Calculated properties

Task: estimate the r2SCAN+rVV10 result for fluorinated wurtzite-phase ZnO(10-10) in a rearranged configuration with surface fluorine, at an adsorbed HF loading of 4.5/nm² (1.34 nm² cell) (remark: a rebuilt layer, which a real surface needn't reach).
Answer: mean Bader charge (added F bonded to 2 Zn) -0.76 e and mean F-Zn bond length (added F bonded to 2 Zn) 1.954 Å